* amorphous InGaZnO4 with 6.9 OH per nm², band of the Mo-Cl stretch of Cl bonded to Mo (mixed with the In-O stretch of OH bonded to Ga and In; one mode per cell) at the reacting site before the step O-MoO2Cl* + H2O → O-MoO2(OH)* + HCl (earlier: MoO2Cl2 binds at O-H and loses Cl as HCl), 1.2 nm² cell: PBEsol (remark: one small patch, and a learned potential made the glass) mean length of the bonds involved in the stretch 2.316 angstrom
* hydroxylated α-cristobalite SiO2(101) (single silanols, 4.9 OH/nm²), band of the O-H stretch of weakly hydrogen-bonded OH bonded to Si (the lower in wavenumber of 2 such; one mode per cell) at the reacting site before the step O-HfCl3* + glycol → O-HfCl2(OCH2CH2OH)* + HCl (earlier: HfCl4 binds at O-H and loses Cl as HCl), 1.6 nm² surface cell: r²SCAN+rVV10 mean length of the bonds involved in the stretch 0.968 angstrom, axial component of the bond's Cartesian interatomic force constant 47.3 eV/Å², d_HB(H···O) 2.35 angstrom
* bare (0001)-oriented Ru, band of the antisymmetric Mo-Cl stretch of Cl bonded to Mo and Ru (one mode per cell) at the reacting site after the step MoCl3* → MoCl2* + Cl* (earlier: MoCl5 dissociates at its bond to Cl, then the fragment gives Cl to the face), 1.0 nm² surface cell: rev-vdW-DF2 (remark: other bonds also changed, which the equation doesn't show; the product may have lower forms) mean length of the bonds involved in the stretch 2.354 angstrom
* AlN(10-10) slab with a single H adsorbed on every top-layer N and a single NH2 on every top-layer Al, band of the Al-N stretch of NH bonded to Al and Hf (one mode per cell) at the reacting site after the step N-H* + Hf(NMe2)4 → N-Hf(NMe2)3* + HNMe2, 0.9 nm² surface cell: PBEsol (remark: the product may have lower forms) mean length of the bonds involved in the stretch 1.825 angstrom
* 4H-SiC(0001), with one OH on each top Si atom, band of the Si-O stretch of OH bonded to Si (the higher in wavenumber of 2 such; one mode per cell) at the reacting site before the step O-H* + Hf(NMe2)4 → O-Hf(NMe2)3* + HNMe2, 1.0 nm² cell: rev-vdW-DF2 (remark: an idealized termination) mean length of the bonds involved in the stretch 1.670 angstrom
* (10-10) surface of β-Si3N4 bearing 4.5 NH2 and 4.5 NH per square nanometer, band of the Si-N stretch of NH bonded to Hf and Si (mixed with the Si-N stretch of NH2 bonded to Si; one mode per cell) at the reacting site after the step N-H* + HfCl4 → N-HfCl3* + HCl, 1.3 nm² surface cell: rev-vdW-DF2 (remark: the product may have lower forms) mean length of the bonds involved in the stretch 1.720 angstrom
* GaN(10-10) slab with a single H adsorbed on every top-layer N and a single NH2 on every top-layer Ga, band of the N-H stretch of weakly hydrogen-bonded NH bonded to three Ga (one mode per cell) at the reacting site before the step N-H* + SiMe3(NMe2) → N-SiMe3* + HNMe2, 1.0 nm² surface cell: r²SCAN+rVV10 mean length of the bonds involved in the stretch 1.027 angstrom, axial component of the bond's Cartesian interatomic force constant 37.2 eV/Å², d_HB(H···N) 2.26 angstrom
* Si(001)-(2×1):H surface (termination intact outside the sites involved), band of the Si-H stretch of SiH bonded to three Si (one mode per cell) at the reacting site after the step Ge2H6(g) → Ge2H5* + H* (at the two atoms of one dimer (bare Si and bare Si)), 2.4 nm² surface cell: PBEsol (remark: the product may have lower forms) mean length of the bonds involved in the stretch 1.507 angstrom
* (2×1)-reconstructed Ge(100) surface with each dimer atom capped by a single H, band of the Ge-H stretch of GeH bonded to three Ge (one mode per cell) at the reacting site before the step Ge-H* + Hf(NEtMe)4 → Ge-NEtMe* + HfH(NEtMe)3, 1.3 nm² surface cell: rev-vdW-DF2 mean length of the bonds involved in the stretch 1.557 angstrom
* bare (111)-oriented Rh, band of the antisymmetric Rh-C stretch of C bonded to O and three Rh (mixed with the skeletal bend at C bonded to O and three Rh; skeletal bend at Rh bonded to C and 9 Rh; 2 modes per cell) at the reacting site after the step CoCp(CO)2 → Co(C5H5)(CO)* + CO*, 1.0 nm² surface cell: r²SCAN+rVV10 (remark: the product may have lower forms) mean length of the bonds involved in the stretch 2.065 angstrom, axial component of the bond's Cartesian interatomic force constant 2.8 eV/Å², relative contribution of the named vibration to the band 54 %
* bare (110) face of AlAs, band of the C-C stretch of CH3 bonded to C (mixed with the rock of CH3 bonded to C; the higher in wavenumber of 2 such; 2 modes per cell) at the reacting site after the step AsH2C(CH3)3(g) → AsHC(CH3)3* + H* (at two bonded surface atoms (bare Al and bare As)), 1.4 nm² surface cell: r²SCAN+rVV10 (remark: the product may have lower forms) mean length of the bonds involved in the stretch 1.524 angstrom, axial component of the bond's Cartesian interatomic force constant 17.4 eV/Å², relative contribution of the named vibration to the band 51 %
* bare Al(111), band of the C-O stretch of CO bonded to Mo (the lower in wavenumber of 2 such; 4 modes per cell) at the reacting site after the step Mo(CO)6 → Mo(CO)5* + CO*, 1.1 nm² cell: r²SCAN+rVV10 (remark: the product may have lower forms) mean length of the bonds involved in the stretch 1.150 angstrom, axial component of the bond's Cartesian interatomic force constant 98.6 eV/Å²